1. Mg₃Pd₂Pt₂ (No. 12): DFT-r2SCAN ε2^inter(0.5 eV) 72, ε2^inter(0.75 eV) 47, ε2^inter(1 eV) 25, ε2^inter(1.25 eV) 19, ε2^inter(1.5 eV) 16, ε2^inter(2 eV) 12
2. Pd₈AuAl₂ (No. 71): DFT-r2SCAN ε2^inter(0.5 eV) 74, ε2^inter(0.75 eV) 61, ε2^inter(1 eV) 42, ε2^inter(1.25 eV) 33, ε2^inter(1.5 eV) 27, ε2^inter(2 eV) 20
3. Mg₂Pd₃ (No. 123): DFT-r2SCAN ε2^inter(0.5 eV) 45, ε2^inter(0.75 eV) 36, ε2^inter(1 eV) 30, ε2^inter(1.25 eV) 20, ε2^inter(1.5 eV) 16, ε2^inter(2 eV) 12
4. Ti₃Cu₃Ga₂ (No. 47): DFT-r2SCAN ε2^inter(3 eV) 11, ε2^inter(5 eV) 11